[hybrid DFT (HSE06)] trigonal CrNTa in P31m: density of states within about 0.2 eV of the Fermi energy = 0.409 states/eV per atom
[r2SCAN+SOC] Y2InP in R-3m, (11-20) surface, 7.7 Å film: density of states within about 0.2 eV of the Fermi energy = 0.596 states/eV per atom
[hybrid DFT (HSE06)] orthorhombic BCU (100) in Cmcm, 5.4 Å thick film: density of states within about 0.2 eV of the Fermi energy = 0.590 states/eV per atom
[DFT (PBEsol)] orthorhombic Ge2Hf2NbTa (100) in Immm, 3.8 Å thick film: density of states within about 0.2 eV of the Fermi energy = 1.466 states/eV per atom
[DFT (PBEsol)] monoclinic CoS4Ti2 (010) in C2/m, 5.0 Å thick film: density of states within about 0.2 eV of the Fermi energy = 0.641 states/eV per atom, spin polarization near EF = -28.64 %, largest single-site spin moment (m_max) = 1.380 Bohr magnetons
[r2SCAN+SOC] orthorhombic BaCa2Sn (001) in Cmcm, 18.0 Å thick film: density of states within about 0.2 eV of the Fermi energy = 0.779 states/eV per atom
[hybrid DFT (HSE06)] Mo4Cr3 in I4/mmm, (100) surface, 6.0 Å film: density of states within about 0.2 eV of the Fermi energy = 0.687 states/eV per atom
[vdW-DF-cx] VS in Pnma, (110) surface, 4.1 Å film: density of states within about 0.2 eV of the Fermi energy = 0.596 states/eV per atom
[DFT (PBEsol)] tetragonal AsPd4 (001) in P-42_1c, 8.5 Å thick film: density of states within about 0.2 eV of the Fermi energy = 0.687 states/eV per atom
[r2SCAN+D4] trigonal Al2Au2BaMg in P-3m1: density of states within about 0.2 eV of the Fermi energy = 0.389 states/eV per atom
[hybrid DFT (HSE06)] CoPt3Se8 in R-3m, sheet, 1 layer: density of states within about 0.2 eV of the Fermi energy = 0.332 states/eV per atom
[WC] rhombohedral Au2CuSr (10-10) in R-3m, 10.2 Å thick film: density of states within about 0.2 eV of the Fermi energy = 0.335 states/eV per atom